First-principles data

Crystal, Space group, Method, Electronic density of states near the Fermi level (within about 0.2 eV) [states/eV per atom]
Pd3S, Cmcm, WC, 0.384